DD-RSH-CAM gives the chlorine interstitial in Al₇BN₈ (space group #8) (atomically ordered alloy) a closest chlorine–boron distance, charge state -1 of 1.78 Å.
r²SCAN predicts that the chlorine interstitial in cubic BP has a closest chlorine–boron distance, charge state +1 of 1.71 Å and a closest chlorine–boron distance, charge state 0 of 1.70 Å.
HSE06 predicts that the chlorine interstitial in cubic BN has a closest chlorine–boron distance, charge state +1 of 1.60 Å, a closest chlorine–boron distance, charge state 0 of 1.58 Å and a closest chlorine–boron distance, charge state -1 of 1.62 Å.
HSE06 gives a chlorine-for-carbon substitution in B₄C (space group #8) (at the 2a Wyckoff position with 4 B nearest neighbours, average distance 1.56 Å) a closest chlorine–boron distance, charge state 0 of 1.85 Å, a Cl off-site displacement, q = 0 of 0.27 Å, a closest chlorine–boron distance, charge state -2 of 1.85 Å and a Cl off-site displacement, q = -2 of 0.27 Å.